Tl2GeS (I-42d) by BEEF-vdW -> ΔEf 0.07 eV per atom